DFT results

When CeRb2S4Sc [P2/m] is calculated with r²SCAN+rVV10, the electron density of states mass is 0.81 m_e, the effective density of conduction states at 300 K is 1.8e+19 per cm³, the distance to the next conduction band of its spin is 0.08 eV, the distance to the conduction bottom of the other spin is 0.06 eV, the hole mass is 35 m_e and the hole density of states mass is 12 m_e.
We ran hybrid DFT (HSE06) on anatase-type O2Sn and found that its calculated least direct gap is 3.87 eV, its calculated band gap with spin-orbit coupling is 3.39 eV and its calculated least direct gap with spin-orbit coupling is 3.87 eV. When O2Sn (P42/mnm) is measured, the band gap is 3.5 eV (approximate). When O2Sn (phase not stated) is measured, the band gap is 3.5 eV (approximate value, undoped n-type).
When ScSe2Tl [R-3m] is calculated with r²SCAN+rVV10 shifted to the HSE06 gap, the calculated onset above band gap is 1.47 eV, the onset of direct absorption at 10 per μm is 2.93 eV, the direct absorption at 589 nm is 0.059 per μm and the efficiency of an ideal solar cell 0.5 μm thick by direct absorption is 4.5 %.
When Ba2LaInO5 [Cmc21] is calculated with DFT (r2SCAN), the quadrupole coupling size (In) is 76.6 MHz and the highest NQR line (In) is 12.4 MHz.
We ran hybrid DFT (HSE06) on BaCeP2 [R-3m] and found that its calculated least direct gap is 1.21 eV and its calculated band gap with spin-orbit coupling is 0.96 eV.
When KBaAg2Te4 [I4mm] is calculated with r²SCAN+rVV10, the colour CIELAB (L*) is 50, the colour CIELAB (a*) is 31, the colour CIELAB (b*) is -1 and the colour CIELAB (C*) is 31.
When GeNi2Y [P63/mmc] is calculated with DFT (r2SCAN), the states at the Fermi level per eV per atom of its element (Y 4d) is 0.59, the states at the Fermi level per eV per atom of its element (Ni 3d) is 0.46, the states at the Fermi level per eV per atom of its element (Ge 4s) is 0.018 and the states at the Fermi level per eV per atom of its element (Ge 4p) is 0.47.
When Na2CaVCl6 [R3] is calculated with r²SCAN+U, the energy above hull is 27 meV/atom and the density is 2.40 g/cm³.